Relaxed structures from a DFT study of SiCl3 adsorbed on Ni-terminated δ-Ni2Si(100) (axes b < a < c) precovered with 2.9 PF3 per nm²

They can include metastable forms and reference structures, such as a clean host or a free molecule. Learned potentials proposed many of the starting structures, and made any amorphous part.

A slab (Cl3F9Ni48P3Si25), relaxed in rev-vdW-DF2 with the first 32 atoms held:
88
Lattice="10.2355 0 0 -0.551 10.2207 0 0 0 22.5" pbc="T T F"
Ni 0.311 1.679 6
Ni 7.85 4.234 6
Ni 5.154 6.789 6
Ni 2.457 9.344 6
Ni 4.737 0.949 6.646
Ni 2.041 3.504 6.646
Ni 9.58 6.059 6.646
Ni 6.883 8.614 6.646
Si 9.008 0.055 6.872
Si 6.311 2.61 6.872
Si 3.615 5.165 6.872
Si 0.918 7.72 6.872
Si 2.542 1.332 7.232
Si -0.155 3.887 7.232
Si 7.384 6.443 7.232
Si 4.687 8.998 7.232
Ni 8.507 2.226 7.459
Ni 5.81 4.782 7.459
Ni 3.114 7.337 7.459
Ni 0.417 9.892 7.459
Ni 6.777 0.401 8.104
Ni 4.081 2.956 8.104
Ni 1.384 5.511 8.104
Ni 8.923 8.067 8.104
Ni 0.762 2.154 8.508
Ni 8.3 4.709 8.508
Ni 5.604 7.264 8.508
Ni 2.907 9.819 8.508
Ni 9.268 0.329 9.154
Ni 6.571 2.884 9.154
Ni 3.874 5.439 9.154
Ni 1.178 7.994 9.154
Si 5.001 1.213 9.329
Si 2.298 3.775 9.295
Si 9.836 6.33 9.295
Si 7.133 8.892 9.329
Si 8.732 2.465 9.791
Si 6.04 5.012 9.791
Si 3.349 7.586 9.763
Si 0.634 10.134 9.791
Ni 2.78 1.579 9.902
Ni 0.087 4.142 9.899
Ni 7.618 6.694 9.902
Ni 4.917 9.24 9.945
Ni 7.186 0.833 10.57
Ni 4.496 3.37 10.569
Ni 1.83 5.982 10.585
Ni 9.313 8.504 10.569
Ni 5.174 6.814 11.028
Ni 2.481 9.366 11.028
Ni 0.349 1.731 11.056
Ni 7.9 4.275 11.056
Ni 2.016 3.503 11.512
Ni 9.58 6.035 11.511
Ni 4.719 0.915 11.556
Ni 6.85 8.594 11.556
Si 3.57 5.106 12.107
Si 0.861 7.673 12.106
Si 2.528 1.315 12.204
Ni 8.491 2.21 12.235
Si 6.237 2.538 12.194
Si -0.158 3.884 12.228
Ni 5.8 4.75 12.244
Si 7.367 6.428 12.204
Ni 0.386 9.88 12.244
Si 8.389 10.197 12.194
Ni 3.101 7.324 12.343
Si 4.68 8.99 12.296
Ni 4.017 2.942 12.948
Ni 8.912 8.002 12.948
Ni 6.776 0.4 12.99
Ni 1.359 5.486 12.967
Si 3.047 7.27 14.525
P 7.125 0.768 15.022
P 3.616 2.744 14.986
P 8.734 7.59 14.985
Cl 1.622 5.765 15.241
F 2.102 2.628 15.423
F 8.699 6.072 15.421
F 8.609 0.61 15.547
F 6.889 2.242 15.547
Cl 4.781 6.707 15.492
Cl 2.389 8.971 15.492
F 4.14 1.452 15.719
F 7.415 8.044 15.716
F 4.087 3.788 16.061
F 9.749 8.116 16.063
F 6.397 0.001 16.183

A slab (Cl3F9Ni48P3Si25), relaxed in rev-vdW-DF2 with the first 32 atoms held:
88
Lattice="10.2355 0 0 -0.551 10.2207 0 0 0 22.5" pbc="T T F"
Ni 0.311 1.679 6
Ni 7.85 4.234 6
Ni 5.154 6.789 6
Ni 2.457 9.344 6
Ni 4.737 0.949 6.646
Ni 2.041 3.504 6.646
Ni 9.58 6.059 6.646
Ni 6.883 8.614 6.646
Si 9.008 0.055 6.872
Si 6.311 2.61 6.872
Si 3.615 5.165 6.872
Si 0.918 7.72 6.872
Si 2.542 1.332 7.232
Si -0.155 3.887 7.232
Si 7.384 6.443 7.232
Si 4.687 8.998 7.232
Ni 8.507 2.226 7.459
Ni 5.81 4.782 7.459
Ni 3.114 7.337 7.459
Ni 0.417 9.892 7.459
Ni 6.777 0.401 8.104
Ni 4.081 2.956 8.104
Ni 1.384 5.511 8.104
Ni 8.923 8.067 8.104
Ni 0.762 2.154 8.508
Ni 8.3 4.709 8.508
Ni 5.604 7.264 8.508
Ni 2.907 9.819 8.508
Ni 9.268 0.329 9.154
Ni 6.571 2.884 9.154
Ni 3.874 5.439 9.154
Ni 1.178 7.994 9.154
Si 4.988 1.232 9.318
Si 2.306 3.774 9.335
Si 9.839 6.332 9.304
Si 7.14 8.88 9.27
Si 8.743 2.485 9.725
Si 6.048 5.007 9.806
Si 3.343 7.577 9.794
Si 0.652 10.146 9.763
Ni 2.766 1.577 9.94
Ni 0.082 4.138 9.907
Ni 7.621 6.686 9.899
Ni 4.934 9.269 9.89
Ni 7.218 0.925 10.631
Ni 4.482 3.386 10.568
Ni 1.784 5.93 10.563
Ni 9.389 8.521 10.581
Ni 0.271 1.705 11.018
Ni 2.451 9.382 11.05
Ni 7.895 4.145 11.118
Ni 5.187 6.808 11.06
Ni 4.711 0.943 11.537
Ni 9.527 6.048 11.521
Ni 6.86 8.576 11.473
Ni 2.007 3.455 11.559
Si 8.388 10.218 11.972
Si 6.284 2.513 12.228
Si -0.184 3.868 12.2
Ni 5.794 4.743 12.238
Si 3.537 5.09 12.178
Si 7.36 6.418 12.225
Ni 3.073 7.299 12.233
Si 0.842 7.656 12.153
Si 4.634 8.961 12.161
Si 2.54 1.321 12.291
Ni 0.39 9.898 12.372
Ni 8.533 2.163 12.618
Ni 6.721 0.271 12.949
Ni 1.317 5.485 12.937
Ni 8.849 8.058 12.947
Ni 4.082 2.951 12.988
Si -0.079 10.192 14.477
Cl 9.501 1.756 14.83
P 5.751 9.991 14.936
P 4.468 3.329 15.009
P 0.946 5.458 14.98
Cl 8.884 8.574 15.211
F 5.738 8.461 15.334
F 4.844 0.121 15.432
F 5.939 3.056 15.532
F 4.349 4.826 15.506
F 9.676 5.438 15.461
F 1.452 4.246 15.854
F 1.46 6.631 15.898
Cl 1.828 0.074 16.02
F 7.078 0.317 16.195
F 3.702 2.648 16.202

A slab (Cl3F9Ni48P3Si25), relaxed in rev-vdW-DF2 with the first 32 atoms held:
88
Lattice="10.2355 0 0 -0.551 10.2207 0 0 0 22.5" pbc="T T F"
Ni 0.311 1.679 6
Ni 7.85 4.234 6
Ni 5.154 6.789 6
Ni 2.457 9.344 6
Ni 4.737 0.949 6.646
Ni 2.041 3.504 6.646
Ni 9.58 6.059 6.646
Ni 6.883 8.614 6.646
Si 9.008 0.055 6.872
Si 6.311 2.61 6.872
Si 3.615 5.165 6.872
Si 0.918 7.72 6.872
Si 2.542 1.332 7.232
Si -0.155 3.887 7.232
Si 7.384 6.443 7.232
Si 4.687 8.998 7.232
Ni 8.507 2.226 7.459
Ni 5.81 4.782 7.459
Ni 3.114 7.337 7.459
Ni 0.417 9.892 7.459
Ni 6.777 0.401 8.104
Ni 4.081 2.956 8.104
Ni 1.384 5.511 8.104
Ni 8.923 8.067 8.104
Ni 0.762 2.154 8.508
Ni 8.3 4.709 8.508
Ni 5.604 7.264 8.508
Ni 2.907 9.819 8.508
Ni 9.268 0.329 9.154
Ni 6.571 2.884 9.154
Ni 3.874 5.439 9.154
Ni 1.178 7.994 9.154
Si 5 1.217 9.319
Si 2.303 3.777 9.324
Si 9.838 6.336 9.323
Si 7.136 8.891 9.319
Si 8.761 2.495 9.716
Si 6.043 5.011 9.797
Si 3.352 7.589 9.766
Si 0.633 10.136 9.797
Ni 2.77 1.573 9.917
Ni 0.097 4.154 9.912
Ni 7.612 6.684 9.916
Ni 4.935 9.259 9.924
Ni 7.282 0.933 10.6
Ni 4.49 3.367 10.562
Ni 1.826 5.978 10.595
Ni 9.311 8.497 10.562
Ni 5.151 6.816 11.039
Ni 2.484 9.344 11.039
Ni 0.249 1.734 11.065
Ni 7.909 4.175 11.066
Ni 4.709 0.91 11.536
Ni 2.018 3.47 11.55
Ni 9.547 6.034 11.549
Ni 6.846 8.584 11.535
Si 3.568 5.083 12.129
Si 0.839 7.669 12.13
Si 8.933 0.007 12.158
Si 2.528 1.316 12.243
Si 6.267 2.533 12.158
Si -0.164 3.877 12.219
Ni 5.809 4.752 12.211
Si 7.368 6.428 12.242
Ni 0.388 9.889 12.211
Si 4.649 8.958 12.256
Ni 3.074 7.295 12.378
Ni 8.505 2.224 12.65
Ni 6.719 0.339 12.892
Ni 4.079 2.918 12.948
Ni 8.884 8.062 12.947
Ni 1.351 5.477 12.98
Si 2.923 7.134 14.563
P 8.741 2.468 14.701
P 4.266 2.594 14.995
P 8.547 8.229 14.994
F -0.073 2.225 15.338
F 8.429 3.874 15.342
Cl 1.492 5.627 15.27
F 4.774 1.165 15.439
F 7.094 8.668 15.435
Cl 4.646 6.544 15.551
Cl 2.244 8.823 15.554
F 7.899 1.581 15.702
F 5.291 3.44 15.844
F 9.342 9.288 15.849
F 8.708 6.987 15.949
F 3.022 2.7 15.954

A slab (Cl3F9Ni48P3Si25), relaxed in rev-vdW-DF2 with the first 32 atoms held:
88
Lattice="10.2355 0 0 -0.551 10.2207 0 0 0 22.5" pbc="T T F"
Ni 0.311 1.679 6
Ni 7.85 4.234 6
Ni 5.154 6.789 6
Ni 2.457 9.344 6
Ni 4.737 0.949 6.646
Ni 2.041 3.504 6.646
Ni 9.58 6.059 6.646
Ni 6.883 8.614 6.646
Si 9.008 0.055 6.872
Si 6.311 2.61 6.872
Si 3.615 5.165 6.872
Si 0.918 7.72 6.872
Si 2.542 1.332 7.232
Si -0.155 3.887 7.232
Si 7.384 6.443 7.232
Si 4.687 8.998 7.232
Ni 8.507 2.226 7.459
Ni 5.81 4.782 7.459
Ni 3.114 7.337 7.459
Ni 0.417 9.892 7.459
Ni 6.777 0.401 8.104
Ni 4.081 2.956 8.104
Ni 1.384 5.511 8.104
Ni 8.923 8.067 8.104
Ni 0.762 2.154 8.508
Ni 8.3 4.709 8.508
Ni 5.604 7.264 8.508
Ni 2.907 9.819 8.508
Ni 9.268 0.329 9.154
Ni 6.571 2.884 9.154
Ni 3.874 5.439 9.154
Ni 1.178 7.994 9.154
Si 5.009 1.224 9.335
Si 2.308 3.779 9.301
Si 9.826 6.324 9.28
Si 7.13 8.889 9.317
Si 6.043 5.042 9.738
Si 8.726 2.47 9.799
Si 3.368 7.577 9.76
Si 0.667 10.167 9.759
Ni 2.813 1.614 9.908
Ni 0.084 4.135 9.885
Ni 7.609 6.693 9.905
Ni 4.917 9.235 9.943
Ni 9.322 8.569 10.516
Ni 7.178 0.821 10.564
Ni 1.871 5.934 10.58
Ni 4.591 3.481 10.71
Ni 2.47 9.354 11.028
Ni 0.351 1.685 11.073
Ni 7.778 4.26 11.066
Ni 5.093 6.696 11.148
Ni 2.019 3.514 11.518
Ni 9.526 5.995 11.497
Ni 6.839 8.55 11.547
Ni 4.718 0.92 11.558
Si 0.853 7.661 11.766
Si 8.378 10.199 12.075
Si 2.508 1.298 12.173
Ni 8.475 2.198 12.227
Si 6.231 2.519 12.242
Si -0.187 3.855 12.197
Si 3.559 5.097 12.245
Si 7.36 6.425 12.216
Si 4.655 8.955 12.275
Ni 3.017 7.338 12.444
Ni 0.398 9.861 12.378
Ni 5.829 4.738 12.693
Ni 8.956 8.014 12.877
Ni 6.763 0.34 12.963
Ni 3.947 2.878 13.034
Ni 1.286 5.508 12.952
Si 2.068 7.459 14.429
Cl 0.252 8.832 14.629
P 6.364 4.827 14.711
P 7.143 0.098 14.994
P 3.201 2.577 14.963
F 1.626 2.551 15.127
F 7.835 5.24 15.127
Cl 1.08 5.711 15.256
F 6.816 8.846 15.53
F 8.46 0.739 15.591
F 6.301 3.522 15.604
F 3.492 1.211 15.695
F 5.577 5.802 15.664
Cl 3.185 8.128 16.036
F 6.146 0.585 16.111
F 3.512 3.554 16.166

A slab (Cl3F9Ni48P3Si25), relaxed in rev-vdW-DF2 with the first 32 atoms held:
88
Lattice="10.2355 0 0 -0.551 10.2207 0 0 0 22.5" pbc="T T F"
Ni 0.311 1.679 6
Ni 7.85 4.234 6
Ni 5.154 6.789 6
Ni 2.457 9.344 6
Ni 4.737 0.949 6.646
Ni 2.041 3.504 6.646
Ni 9.58 6.059 6.646
Ni 6.883 8.614 6.646
Si 9.008 0.055 6.872
Si 6.311 2.61 6.872
Si 3.615 5.165 6.872
Si 0.918 7.72 6.872
Si 2.542 1.332 7.232
Si -0.155 3.887 7.232
Si 7.384 6.443 7.232
Si 4.687 8.998 7.232
Ni 8.507 2.226 7.459
Ni 5.81 4.782 7.459
Ni 3.114 7.337 7.459
Ni 0.417 9.892 7.459
Ni 6.777 0.401 8.104
Ni 4.081 2.956 8.104
Ni 1.384 5.511 8.104
Ni 8.923 8.067 8.104
Ni 0.762 2.154 8.508
Ni 8.3 4.709 8.508
Ni 5.604 7.264 8.508
Ni 2.907 9.819 8.508
Ni 9.268 0.329 9.154
Ni 6.571 2.884 9.154
Ni 3.874 5.439 9.154
Ni 1.178 7.994 9.154
Si 4.999 1.224 9.31
Si 2.301 3.783 9.316
Si 9.845 6.339 9.334
Si 7.139 8.89 9.312
Si 3.358 7.594 9.71
Si 8.738 2.476 9.781
Si 6.019 5.019 9.796
Si 0.655 10.122 9.787
Ni 2.776 1.576 9.901
Ni 0.096 4.171 9.908
Ni 7.622 6.689 9.892
Ni 4.92 9.247 9.913
Ni 7.183 0.834 10.552
Ni 4.472 3.379 10.574
Ni 9.333 8.499 10.573
Ni 1.909 6.035 10.694
Ni 0.351 1.718 11.041
Ni 7.861 4.27 11.032
Ni 5.093 6.822 11.046
Ni 2.519 9.268 11.099
Ni 4.716 0.929 11.525
Ni 2.01 3.513 11.539
Ni 6.844 8.585 11.536
Ni 9.534 6.042 11.583
Si 0.942 7.698 12.083
Si 8.39 10.204 12.096
Si 2.525 1.31 12.194
Ni 8.473 2.201 12.221
Si 6.229 2.546 12.195
Si -0.183 3.825 12.178
Ni 5.754 4.751 12.245
Si 3.524 5.09 12.229
Si 7.282 6.441 12.165
Si 4.679 9.018 12.235
Ni 0.391 9.878 12.225
Ni 3.173 7.311 12.696
Ni 6.783 0.397 12.958
Ni 4.017 2.906 12.965
Ni 1.208 5.493 13.042
Ni 8.91 7.989 12.96
Si 9.46 6.103 14.16
P 3.883 7.321 14.673
F 5.431 7.531 14.905
P 7.189 0.673 14.987
P 3.626 2.536 14.978
Cl 8.037 4.86 15.024
Cl 9.103 7.993 15.246
F 8.706 0.773 15.422
F 2.119 2.565 15.448
Cl 0.948 5.498 15.351
F 3.981 1.096 15.528
F 3.77 6.049 15.599
F 6.704 2.016 15.67
F 3.328 8.391 15.684
F 6.162 9.902 16.116
F 4.238 3.382 16.155
